According to r2SCAN+rVV10, a polar o-phase (Pca21) Hf₀.₅Zr₀.₅O₂ (100) film with 6 layers of metal ions and vacuum on both sides (polar axis c, alternating Hf and Zr cation planes, 1×2 surface supercell, unpassivated, 2 Nd_Hf + 1 V_O per 51 Å² cell, dopants in the middle layers) (remark: not checked against measurements; the doped film is only metastable) has an average ECN of Nd of 7.3, an avg. bond length (Nd) of 2.391 Å, an average Bader charge of Nd of 2.15 e, a smallest neodymium–neodymium spacing of 5.05 Å, a separation of the closest Nd–V_O pair of 1.98 Å and an average change in host bond vectors far from the dopant sites of 0.09 Å.